Simulation summary

1. Zr2LiS4 (P2/m): r2SCAN density of states within about 0.2 eV of the Fermi level 0.345 states/eV per atom
2. PtNi2Al (I-4m2): rMS-RPBEl formation energy -0.6 eV/atom
3. ScInPbI6 (P312): r2SCAN mean electron effective mass 2.76 m_e
4. Al2B3N4As (Imm2): TASK theoretical band gap 1.1 eV
5. Sc4IrAu (P4/mmm): HSE06 formation energy -0.7 eV/atom
6. CdHOF (Pmn2_1): r²SCAN+D3(BJ) volume 11 Å³/atom
7. YCdNS (R-3m), on the lattice of YZnNS: optB86b-vdW theoretical smallest direct gap 0.508 eV
8. GaAl6Sb4As3 (R3m): PBEsol formation energy -0.2 eV/atom